HSE06 predicts that a (100)-oriented surface of Sc4SiTe3 [I4/mmm] (14.2 Å film) has an E_vac − E_F of 3.27 eV.

HISS gives a (110) slab of lanthanum monoxide (about 10 Å thick, with Lu for the outermost La) (remark: doubtful: this k-mesh is coarse for a metal) an E_vac − E_F of 2.84 eV.

r2SCAN predicts that a (100)-oriented surface of LaCoIrGe2 [I-4m2] (4.1 Å film) has an E_vac − E_F of 3.99 eV.

HSE06 gives a (101)-oriented surface of Ti5WCo4 [P4/mmm] (11.8 Å film) an E_vac − E_F of 3.99 eV.

PBEsol predicts that a (001)-oriented surface of Ti4MoC4 [I4/m] (6.5 Å film) has an E_vac − E_F of 4.14 eV.

PBEsol gives a (001)-oriented surface of Ru5Pt4 [I4/mmm] (3.8 Å film) an E_vac − E_F of 5.53 eV.

PBEsol predicts that a (100)-oriented surface of MgPt2Al [I4/mmm] (6.1 Å film) has an E_vac − E_F of 4.41 eV.

r2SCAN predicts that the (11-20) surface of RuCo2Ni [P-6m2] (5.1 Å film) has an E_vac − E_F of 4.41 eV.

SOGGA predicts that a (100) slab of SnTe5 (about 11 Å thick, with Se for the outermost Te) has an E_vac − E_F of 5.37 eV.

HSE12 predicts that a (110) slab of V4WRu (about 8 Å thick, with Os for the outermost Ru) has an E_vac − E_F of 4.95 eV.

PBEsol predicts that the (110) surface of YScPd2 [Fm-3m] (4.8 Å film) has an E_vac − E_F of 3.13 eV.

PBEsol predicts that a (010)-oriented surface of Co6Al5Ge [Cmmm] (18.0 Å film) has an E_vac − E_F of 4.90 eV.

HSE06 predicts that a (010)-oriented surface of Ru3Pt2Ni [Cm] (5.4 Å film) (remark: doubtful) has an E_vac − E_F of 4.67 eV.

r2SCAN gives a (010)-oriented surface of ordered Zr0.5Ti0.5Si0.5Ge0.5 [Pm] (5.5 Å film) an E_vac − E_F of 3.92 eV.

vdW-DF-C09 gives a (100)-oriented surface of Sc4TiO4Se4 [C2/m] (13.1 Å film) (remark: doubtful) an E_vac − E_F of 3.96 eV.

SCAN+rVV10 predicts that a (11-20)-oriented surface of AgIn3 [P-6m2] (6.5 Å film) (remark: doubtful: the cells may differ in a second way, such as a distortion that only some of them made, so their differences needn't come from the stated change) has an E_vac − E_F of 4.20 eV.

vdW-DF2 gives a (10-10) slab of MgCu3Zn2 (about 11 Å thick, with Ni for the outermost Cu) an E_vac − E_F of 4.02 eV.

r2SCAN gives a (100)-oriented surface of TaCoNi [I4mm] (6.2 Å film) (remark: doubtful) an E_vac − E_F of 4.11 eV.

r2SCAN gives a (010) film of V3W3Cr2 (about 8 Å thick ({110} on the underlying tetragonal axes)) an E_vac − E_F of 4.82 eV.

HSE06 gives a (100)-oriented surface of Au5Ag2Al [Pbam] (8.4 Å film) an E_vac − E_F of 4.58 eV.

HSE06 predicts that a (100)-oriented surface of ordered InP0.2As0.8 [I4/mmm] (7.9 Å film) (remark: doubtful) has an E_vac − E_F of 4.87 eV.

GAM predicts that a (100)-oriented surface of Nb5In2 [C2/m] (14.9 Å film) has an E_vac − E_F of 3.64 eV.

r²SCAN+SOC predicts that the (110) surface of BaCuSn [C2/m] (8.3 Å film) has an E_vac − E_F of 3.88 eV.

r²SCAN+rVV10 gives a (11-20)-oriented surface of CoNiAl6 [R3m] (5.5 Å film) an E_vac − E_F of 4.32 eV.

r2SCAN predicts that a (110)-oriented surface of orthorhombic platinum silicide [Pnma] (9.1 Å film) has an E_vac − E_F of 4.86 eV. In the lab, PtSi (Pnma) shows a work function of 4.97 eV.

r²SCAN+SOC predicts that the (010) surface of Pd2In [Pnma] (8.4 Å film) has an E_vac − E_F of 4.46 eV.

vdW-DF3-opt1 gives a (101)-oriented surface of Cu2SiSe4 [I-42m] (14.2 Å film) an E_vac − E_F of 5.65 eV.

MS-PBEl gives a (001)-oriented surface of TaNb2 [I4/mmm] (19.7 Å film) an E_vac − E_F of 3.52 eV.

HSE12 predicts that a (100)-oriented surface of LaAg2Sn2 [I4/mmm] (6.8 Å film) has an E_vac − E_F of 3.82 eV.

PBEsol predicts that the (100) surface of AgCu4Al2 [I4/mmm] (6.0 Å film) (remark: doubtful: the cells may differ in a second way, such as a distortion that only some of them made, so their differences needn't come from the stated change) has an E_vac − E_F of 4.21 eV.

r²SCAN+SOC gives the (11-20) surface of Ba2Pt [R-3m] (11.3 Å film) an E_vac − E_F of 2.24 eV.

HSE06 gives a (110)-oriented surface of ordered RuGe0.5Sn0.5 [P4/mmm] (4.4 Å film) an E_vac − E_F of 4.61 eV.